At the r2SCAN+rVV10 level, AlBiTe in Pnma, No. 62 shows a total magnetic moment per atom of 0.00 μB per atom.
According to r2SCAN+U, Ni15RhSi8O32 in P-1 has a total magnetic moment per atom of 0.00 μB per atom.
At the r2SCAN meta-GGA level, CdPt₈ in I4/mmm, No. 139 shows a total magnetic moment per atom of 0.00 μB per atom.
According to r2SCAN+rVV10, Ga₂O₇Si₂ in P2₁/c, No. 14 has a total magnetic moment per atom of 0.00 μB per atom.
At the HSE06 hybrid DFT level, SnTe₄Tl₂Zn in I4̄2m, No. 121 shows a total magnetic moment per atom of 0.00 μB per atom.
At the r2SCAN meta-GGA level, Ca₂Si₃Zn₆ in P6̄2m, No. 189 shows a total magnetic moment per atom of 0.00 μB per atom.
At the r2SCAN meta-GGA level, PtSr₃Zn₂ in Pnma, No. 62 shows a total magnetic moment per atom of 0.00 μB per atom.
At the HSE06 hybrid DFT level, Ba₃O₇Ti₂ in I4/mmm, No. 139 shows a total magnetic moment per atom of 0.00 μB per atom.
According to r2SCAN meta-GGA, Si₄Ti₅ in P4₁2₁2, No. 92 has a total magnetic moment per atom of 0.00 μB per atom.
According to r2SCANh, BaCa₇Nb₁₆O₃₂ in Cm, No. 8 has a total magnetic moment per atom of 0.00 μB per atom.
At the r2SCAN meta-GGA level, AlEr₂Ni₂ in Immm, No. 71 (remark: 4f moments left out) shows a total magnetic moment per atom of 0.00 μB per atom.
According to r2SCAN+rVV10, As₇FeGe₈Te₂₀ in Cm, No. 8 has a total magnetic moment per atom of 0.03 μB per atom.
According to r2SCAN meta-GGA, CuIn₂PS₂ in I4̄m2, No. 119 has a total magnetic moment per atom of 0.00 μB per atom.
According to r2SCAN meta-GGA, CrO₅₆Si₈V₁₅ in P1, No. 1 (remark: the magnetic order is undecided) has a total magnetic moment per atom of 0.01 μB per atom.
At the DFT (PBEsol) level, Hf₅N₆Nb in C2/m, No. 12 shows a total magnetic moment per atom of 0.00 μB per atom.
According to r2SCAN meta-GGA, CaCuLaSi₃ in Fmmm, No. 69 has a total magnetic moment per atom of 0.00 μB per atom.
At the r2SCAN meta-GGA level, bismuth oxysulfide in Pnnm, No. 58 shows a total magnetic moment per atom of 0.00 μB per atom.
According to r2SCAN meta-GGA, Y2Pt2In in P4/mbm has a total magnetic moment per atom of 0.00 μB per atom.
According to r2SCAN meta-GGA, AsSi₁₅Zr₄₈ in P1, No. 1 has a total magnetic moment per atom of 0.00 μB per atom.
At the rev-vdW-DF2 level, GeSe₃Si in P2₁/c, No. 14 shows a total magnetic moment per atom of 0.00 μB per atom.
At the r2SCAN meta-GGA level, Al₂GeMn₂ in C2/m, No. 12 shows a total magnetic moment per atom of 0.00 μB per atom.
At the r2SCAN+rVV10 level, KAg2PS4 in I-42m shows a total magnetic moment per atom of 0.00 μB per atom.
At the r2SCAN meta-GGA level, monoclinic C₅Nb₆ in C2/m, No. 12 shows a total magnetic moment per atom of 0.00 μB per atom.
At the optB86b-vdW level, Nb₃S₂ in I4/mmm, No. 139 shows a total magnetic moment per atom of 0.00 μB per atom.